First-principles data

With RPBE ΔSCF on r2SCAN+rVV10 geometries, we obtain for a C atom (in C5H5Ru; bonded to H, 2 C and Ru; one of 5 alike) of the adsorbed product of the step RuCp2 → Ru(C5H5)* + C5H5* on clean TiN(100) slab (surface coverage 0.86 nm⁻²) (remark: not checked against measurements; the product may have lower forms) a C 1s CLS (reference: C bonded to H, 2 C and Ru in RuCp2 gas, adsorbate-free surface WF added) of -2.62 eV.
With LAK + Landauer transport, we obtain for N at the Σ3 (112)[1-10] symmetric tilt grain boundary (coherent twin) in bcc Mo (interstitial, 8.22 solute atoms per nm²) (remark: the same calculation in r2SCAN missed its lab check on pure metals' clean boundaries) an impurity-induced excess boundary resistance (resistance × area) of 0.459 fΩ m², a Sharvin-corrected specific resistance of 1.13 fΩ m², a mean probability of electron backscattering at the interface of 56.4 % and an area-normalized Landauer conductance of 0.5012 ×10¹⁵ S/m².
Calculations on surface-bound CH3CHCH2 on IrSi (011) in the b < a < c axis setting, Si-terminated with detailed balance with unit sticking on r2SCAN+rVV10//rev-vdW-DF2 (remark: the same calculation in rev-vdW-DF2 missed its lab check on binding energies) yield a log10 of the thermal desorption rate constant k_des in s⁻¹ at 200 °C of 3.3, a log10 of the thermal desorption rate constant k_des in s⁻¹ at 300 °C of 5.9 and a log10 of the thermal desorption rate constant k_des in s⁻¹ at 400 °C of 7.6.
Calculations on Rh(acac)(CO)2 adsorbed on Rh(111) precovered with 1.3 acac per nm² (1.57 nm² cell, acac: acetylacetonate) with RPBE//rev-vdW-DF2 (remark: the same calculation in rev-vdW-DF2 missed its lab check on clean surfaces) yield an E_ads (negative if bound) of -0.22 eV and a change in E_ads with respect to the pristine surface (positive = less strongly bound) of 0.45 eV.